{"formula": "Zr3Mo2Ge3B", "sg": "P63/mcm", "xc": "a learned potential, quasi-harmonic to first order, on a structure that the potential relaxed and DFT didn't", "α_L (directional avg., 300 K, ML potential) [ppm/°C]": 7.2, "average coefficient of linear thermal expansion between 300 and 1000 K from a machine-learned interatomic potential [ppm/°C]": 7.7, "thermodynamic Grüneisen parameter at room temperature computed with a machine-learned interatomic potential": 1.66, "constant-volume temperature derivative of pressure at room temperature from a machine-learned force field [MPa/K]": 3.85, "linear thermal expansion coefficient along the a axis at room temperature from a machine-learning potential [ppm/°C]": 6.8, "linear thermal expansion coefficient along the b axis at room temperature from a machine-learned potential [ppm/°C]": 6.8}
{"formula": "γ-lithium iron(III) oxide", "xc": "a learned potential, quasi-harmonic to first order, on a structure that the potential relaxed and DFT didn't", "α_L (directional avg., 300 K, ML potential) [ppm/°C]": 14.7, "thermodynamic Grüneisen parameter at room temperature computed with a machine-learned interatomic potential": 1.58, "constant-volume temperature derivative of pressure at room temperature from a machine-learned force field [MPa/K]": 5.66, "linear thermal expansion coefficient along the a axis at room temperature from a machine-learning potential [ppm/°C]": 6.5, "linear thermal expansion coefficient along the b axis at room temperature from a machine-learned potential [ppm/°C]": 6.5, "linear thermal expansion coefficient α_c at room temperature calculated with a machine learning interatomic potential [ppm/°C]": 31.1}